Computed values

Q: What does r2SCAN+rVV10 give for a free-standing ZrO$_{2}$ slab (parent phase: polar orthorhombic Pca21, orientation: (101), cation layers: 8) (polar axis c, with 1 × (3 O replaced by 2 N) on each face per 37 Å² cell, faces named by its polarization as cut) (remark: not checked against measurements; the film left that phase as it relaxed, and what it became depends on the search)?
A: The excess stress per face along the cell's 5.06 Å edge (positive if tensile) is -3.61 N/m, the excess stress per face perpendicular to the cell's 5.06 Å edge (positive if tensile) is 6.85 N/m and the magnitude of the shear excess stress per face along the cell's 5.06 Å edge is 0.01 N/m.